Calculations on interstitial O (2.5 Å into the monoclinic ZrO2(010) from the electrode's outer plane; nearest its centre are O at 0.0 Å, Ti at 1.7 Å and Zr at 2.3 Å) in a stack of monoclinic ZrO2(010) between TiN(001) electrodes with 5.5 more O per nm² with PBEsol on r2SCAN geometries (remark: atoms' shifts narrowly missed their lab check; one small model of the interface; includes a wider rearrangement of the stack; atoms move off their sites) yield a defect-induced initial-state Ti 2p CLS of a single atom at 3.2 Å from the centre of the defect of 0.03 eV, a defect-induced initial-state O 1s CLS of a single atom at 3.3 Å from the centre of the defect of -0.08 eV, a defect-induced initial-state Zr 3d CLS of a single atom at 3.5 Å from the centre of the defect of -0.15 eV and a defect-induced initial-state N 1s CLS of a single atom at 3.6 Å from the centre of the defect of -0.46 eV.